Compound	Symmetry	System	Functional	Result	observed
phenacite-type Ge3N4	-	(0001) plane strained biaxially by -3.6%	DFT-PBEsol	softest optical mode frequency at q = 0 (negative if unstable) 80.52 cm^-1; relative permittivity ε_r (electronic contribution, averaged over directions) 5.090	-
hcp Os	-	uniaxial [11-20] strain of -2%	DFT-PBEsol	softest optical mode frequency at q = 0 (negative if unstable) 164.7 cm^-1	-
In3V2As3	R32	-	PET-OMat-S (machine-learned potential)	softest optical mode frequency at q = 0 (negative if unstable) -39.28 cm^-1	-
cotunnite-type TiO2	-	-	DFT-PBEsol	softest optical mode frequency at q = 0 (negative if unstable) 128.5 cm^-1; relative permittivity ε_r (electronic contribution, averaged over directions) 9.545; orientationally averaged refractive index in the long-wavelength limit 3.090	TiO2 (anatase, I41/amd): refractive index = 2.55 (powder); TiO2 (rutile, P42/mnm): electronic permittivity = 7.33 (low temperature)